Calculated properties

Mg substituting for Al in Fe3Al [Fm-3m] (1 in 8) was studied in v2-sregTM, where its density of states N(E) averaged over approximately E_F ± 0.4 eV equals 0.913 states/eV per atom, its spin polarization near E_F equals -40.62 %, its total spin magnetic moment of the cell equals 49.06 μ_B and its largest single-site spin moment (m_max) equals 2.333 μ_B.

Sr2Ni2SbAsN [P1, no. 1] was studied in hybrid DFT (HSE06), where its calculated band gap equals 0.00 eV.

Within DFT (r2SCAN), the V_Si⁰ defect (site 3 of 3) in La2Pd3InSi4 [P-4m2, no. 115] (30-atom supercell) is found to have a density of states N(E) averaged over approximately E_F ± 0.4 eV of 0.370 states/eV per atom.

Bi substituting for Pb in Pb2AlNbO6 [Fm-3m] (1 in 8) was studied in hybrid DFT (HSE06), where its length of lattice vector a equals 7.871 Å, its average of the 12 shortest interatomic distances from the doping site equals 2.774 Å and its relative variation of the volume per atom equals 1.614 %.

YbBO3 [R-3c, no. 167] was studied in DFT (r2SCAN), where its length of lattice vector a equals 4.902 Å and its c equals 16.09 Å.

Hf2PtS2Te2Se2 [Cm, no. 8] was studied in rev-vdW-DF2, where its density of states N(E) averaged over approximately E_F ± 0.4 eV equals 0.345 states/eV per atom and its ΔH_mix relative to Hf2PtS2Se4 (Cm) and Hf2PtS2Te4 (Cm) equals 37.99 meV atom⁻¹.

Within hybrid DFT (HSE06), NiO2F [C222_1, no. 20] is found to have a density of states N(E) averaged over approximately E_F ± 0.4 eV of 0.331 states/eV per atom.

Within DFT (r2SCAN), the V_Mg⁰ defect in Mg2AuIn [P4/mmm, no. 123] (32-atom supercell) is found to have a density of states N(E) averaged over approximately E_F ± 0.4 eV of 0.323 states/eV per atom.

Within DFT (PBEsol), the (110) GaAlSb2 surface [I-42d, no. 122] (4.3 Å thick) is found to have an ionization potential (IP) of 4.99 eV.

The Nb_Ni defect in wolframite-type NiMoO4 [P2/c, no. 13] (1 in every 4 substituted) was studied in DFT (r2SCAN) (remark: not the ground state; doubtful), where its length of lattice vector a equals 4.633 Å, its b equals 5.659 Å, its c equals 4.935 Å, its average of the 6 shortest interatomic distances from the doping site equals 1.998 Å and its relative variation of the volume per atom equals 2.821 %.

The Sn_Si⁰ defect (site 1 of 3) in Sn2Si3 [I-4m2, no. 119] (30-atom supercell) was studied in hybrid DFT (HSE06), where its calculated largest energy gap near the Fermi level equals 0.526 eV and its calculated energy gap between occupied and unoccupied states equals 0.526 eV.

The Ge_N defect in AgNCO [P2_1/m, no. 11] (1 in every 8 substituted) was studied in r2SCAN+D3(BJ), where its length of lattice vector a equals 3.297 Å, its b equals 6.642 Å, its c equals 5.569 Å, its average nearest-neighbor distance at the doped site equals 1.892 Å and its relative variation of the volume per atom equals 7.430 %.

CuInGa3 [P21/m] was studied in DFT (r2SCAN), where its shortest interatomic distance equals 2.480 Å.

Pd8AgTe2 [C2/m] was studied in DFT (PBEsol), where its formation energy from the elements equals -0.22 eV/atom.

The Sc_Y defect in YPtCuGa2 [P4/nmm, no. 129] (1 in every 6 substituted) was studied in DFT (PBEsol) (remark: doubtful: it relaxed to a cell whose proportions differ from the given one's by over 8%), where its energy of substitution equals 0.73 eV.

Within EV93, the (010) brannerite UTi2O6 surface (7.5 Å thick) is found to have a magnetization M of 0.22 Bohr magnetons per atom.